ωB97M-V/SMD//B3LYP-D4 with 12 explicit outer waters run on Ge(H3SiO4)(OH)3(aq) + H2O = Ge(H3SiO4)(OH)4⁻ + H⁺, ligand, in any protonation state: silicate (remark: this method missed its lab check; the method's mean absolute error on like measurements is 1.6 log units) finished: pKa at 25 °C = 8.2, standard Gibbs energy of reaction at 25 °C = 46.5 kJ/mol
ωB97M-V/SMD//B3LYP-D4 with 12 explicit outer waters run on reaction [Zn(H2PO4)(H2O)5]⁺(aq) ⇌ [Zn(HPO4)(H2O)5](aq) + H⁺(aq), ligand, in any protonation state: phosphate (remark: this method missed its lab check; the method's mean absolute error on like measurements is 1.6 log units) finished: pKa at 25 °C = 1.8, standard Gibbs energy of reaction at 25 °C = 10.0 kJ/mol
r²SCAN-D4/SMD//B3LYP-D4 with no outer waters and a literature proton hydration energy run on acid dissociation equilibrium [Ru(NH3)3(H2O)3]³⁺ ⇌ [Ru(NH3)3(OH)(H2O)2]²⁺ + H⁺ in water (remark: the same calculation in ωB97M-V/SMD missed its lab check; the method's mean absolute error on like measurements is 4.0 log units) finished: pKa at 25 °C = -3.9
r²SCAN-D4/SMD//B3LYP-D4 with 12 explicit outer waters run on aqueous-phase conversion of [WO2(C4H4O6)(OH)]⁻ to [WO2(C4H3O6)(OH)(H2O)]²⁻ that consumes H2O and liberates H⁺, ligand, in any protonation state: L-tartrate (remark: the same calculation in ωB97M-V/SMD missed its lab check; the method's mean absolute error on like measurements is 2.6 log units) finished: pKa at 25 °C = 3.3
LC-ωPBE-D3(BJ)/SMD//B3LYP-D4 with no outer waters and a literature proton hydration energy run on protolysis of C2H3O2S⁻ in water (C2H3O2S⁻ ⇌ C2H2O2S²⁻ + H⁺), ligand, in any protonation state: thioglycolate (remark: the same calculation in ωB97M-V/SMD missed its lab check; the method's mean absolute error on like measurements is 3.8 log units) finished: pKa at 25 °C = 22.1
ωB97M-V/C-PCM//B3LYP-D4 with no outer waters and a literature proton hydration energy run on aqueous deprotonation step [TeOF4(OH)]⁻ → [TeO2F4]²⁻ + H⁺ (remark: the same calculation in ωB97M-V/SMD missed its lab check) finished: pKa at 25 °C = 8.4
ωB97M-V/SMD//B3LYP-D4 with no outer waters and a literature proton hydration energy run on the aqueous equilibrium [Co(OH)2(H2O)4] ⇌ [Co(OH)3(H2O)]⁻ + 2 H2O + H⁺ (remark: this method missed its lab check; the method's mean absolute error on like measurements is 4.1 log units) finished: pKa at 25 °C = 7.9, standard Gibbs energy of reaction at 25 °C = 45.3 kJ/mol
PBE0-D3(BJ)/SMD//B3LYP-D4 with no outer waters and a literature proton hydration energy run on aqueous deprotonation step [MoO2(C4H4O6)(OH)(H2O)]⁻ → [MoO2(C4H3O6)(OH)(H2O)]²⁻ + H⁺, ligand, in any protonation state: L-tartrate (remark: the same calculation in ωB97M-V/SMD missed its lab check; the method's mean absolute error on like measurements is 4.1 log units) finished: pKa at 25 °C = 4.1
ωB97M-V/C-PCM//B3LYP-D4 with no outer waters and a literature proton hydration energy run on acid dissociation [CoF3(H2O)3] ⇌ [CoF3(OH)(H2O)2]⁻ + H⁺ in water (remark: the same calculation in ωB97M-V/SMD missed its lab check; a species may have a lower form) finished: pKa at 25 °C = 5.7
ωB97M-V/SMD//B3LYP-D4 with 12 explicit outer waters run on loss of H⁺ from [Ru(NH3)(H2O)5]²⁺ to form [Ru(NH3)(OH)(H2O)4]⁺ in aqueous solution (remark: this method missed its lab check; the method's mean absolute error on like measurements is 1.6 log units) finished: pKa at 25 °C = 8.9, standard Gibbs energy of reaction at 25 °C = 50.7 kJ/mol
ωB97M-V/SMD//B3LYP-D4 with 12 explicit outer waters run on dissociation C2H3N3 ⇌ C2H2N3⁻ + H⁺ in water, ligand, in any protonation state: 1,2,4-triazole (remark: the method's mean absolute error on like measurements is 1.1 log units) finished: pKa at 25 °C = 9.7, standard Gibbs energy of reaction at 25 °C = 55.4 kJ/mol
DLPNO-CCSD(T)/CBS//B3LYP-D4 plus ωB97M-V/SMD solvation with no outer waters and a literature proton hydration energy run on the aqueous equilibrium [NbOF2(OH)2(H2O)]⁻ ⇌ [NbOF2(OH)3]²⁻ + H⁺ (remark: the same calculation in ωB97M-V/SMD missed its lab check; the method's mean absolute error on like measurements is 4.4 log units) finished: pKa at 25 °C = 13.7
ωB97M-V/C-PCM//B3LYP-D4 with no outer waters and a literature proton hydration energy run on aqueous equilibrium [Cu(C6H5O7)(H2O)3]⁻ ⇌ [Cu(C6H5O7)(OH)(H2O)]²⁻ + H2O + H⁺, ligand, in any protonation state: citrate (remark: the same calculation in ωB97M-V/SMD missed its lab check) finished: pKa at 25 °C = 8.2
DLPNO-CCSD(T)/CBS//B3LYP-D4 plus ωB97M-V/SMD solvation with no outer waters and a literature proton hydration energy run on acid dissociation equilibrium [In(C3H4N2)(H2O)5]³⁺ ⇌ [In(C3H4N2)(OH)(H2O)4]²⁺ + H⁺ in water, ligand, in any protonation state: imidazole (remark: the same calculation in ωB97M-V/SMD missed its lab check; the method's mean absolute error on like measurements is 4.4 log units) finished: pKa at 25 °C = 0.6
PBE0-D3(BJ)/SMD//B3LYP-D4 with no outer waters and a literature proton hydration energy run on loss of H⁺ from [Zn(C6H5N3)(H2O)5]²⁺ to form [Zn(C6H4N3)(H2O)5]⁺ in aqueous solution, ligand, in any protonation state: benzotriazole (remark: the same calculation in ωB97M-V/SMD missed its lab check; the method's mean absolute error on like measurements is 4.1 log units) finished: pKa at 25 °C = 6.2
PBE0-D3(BJ)/SMD//B3LYP-D4 with 12 explicit outer waters run on acid dissociation [Zn(C2H6O7P2)(H2O)4] ⇌ [Zn(C2H5O7P2)(H2O)4]⁻ + H⁺ in water, ligand, in any protonation state: 1-hydroxyethane-1,1-diphosphonate (remark: the same calculation in ωB97M-V/SMD missed its lab check; the method's mean absolute error on like measurements is 2.2 log units) finished: pKa at 25 °C = -0.7
ωB97M-V/SMD//B3LYP-D4 with 12 explicit outer waters plus a DLPNO-CCSD(T) correction found without them run on acid dissociation [Ge(HO2)(OH)3(H2O)] ⇌ [Ge(HO2)(OH)4]⁻ + H⁺ in water, ligand, in any protonation state: peroxide (remark: the same calculation in ωB97M-V/SMD missed its lab check; the method's mean absolute error on like measurements is 1.9 log units) finished: pKa at 25 °C = 5.9
r²SCAN-D4/SMD//B3LYP-D4 with 12 explicit outer waters run on aqueous deprotonation step [CrCl4(H2O)2]⁻ → [CrCl4(OH)(H2O)]²⁻ + H⁺ (remark: the same calculation in ωB97M-V/SMD missed its lab check; the method's mean absolute error on like measurements is 2.6 log units) finished: pKa at 25 °C = 8.0
DLPNO-CCSD(T)/CBS//B3LYP-D4 plus ωB97M-V/SMD solvation with no outer waters and a literature proton hydration energy run on conversion of [Nb(C4H4O6)(OH)3(H2O)] to [NbO(C4H4O6)(OH)2]⁻ in water by H⁺ dissociation coupled with H2O elimination, ligand, in any protonation state: L-tartrate (remark: the same calculation in ωB97M-V/SMD missed its lab check; the method's mean absolute error on like measurements is 4.4 log units) finished: pKa at 25 °C = -2.3
r²SCAN-D4/SMD//B3LYP-D4 with 12 explicit outer waters run on Si(C2H3O2)(OH)3(aq) + H2O = Si(C2H3O2)(OH)4⁻ + H⁺, ligand, in any protonation state: acetate (remark: the same calculation in ωB97M-V/SMD missed its lab check; the method's mean absolute error on like measurements is 2.6 log units) finished: pKa at 25 °C = 6.8
PBE0-D3(BJ)/SMD//B3LYP-D4 with no outer waters and a literature proton hydration energy run on the aqueous equilibrium [Co(NH3)(H2O)5]³⁺ ⇌ [Co(NH3)(OH)(H2O)4]²⁺ + H⁺ (remark: the same calculation in ωB97M-V/SMD missed its lab check; the method's mean absolute error on like measurements is 4.1 log units) finished: pKa at 25 °C = -3.9
ωB97M-V/SMD//B3LYP-D4 with no outer waters and a literature proton hydration energy run on Ge(OH)4(aq) + H2O = Ge(OH)5⁻ + H⁺ (remark: this method missed its lab check; the method's mean absolute error on like measurements is 4.1 log units) finished: pKa at 25 °C = 10.1, standard Gibbs energy of reaction at 25 °C = 57.8 kJ/mol
ωB97M-V/SMD//B3LYP-D4 with 12 explicit outer waters run on the aqueous equilibrium [MoO3(H3SiO4)]⁻ ⇌ [MoO3(H2SiO4)]²⁻ + H⁺, ligand, in any protonation state: silicate (remark: this method missed its lab check; the method's mean absolute error on like measurements is 1.6 log units) finished: pKa at 25 °C = 10.3, standard Gibbs energy of reaction at 25 °C = 58.8 kJ/mol
r²SCAN-D4/SMD//B3LYP-D4 with 12 explicit outer waters run on acid dissociation [Sb(OH)5(H2O)] ⇌ [Sb(OH)6]⁻ + H⁺ in water (remark: the same calculation in ωB97M-V/SMD missed its lab check; the method's mean absolute error on like measurements is 2.6 log units) finished: pKa at 25 °C = 2.7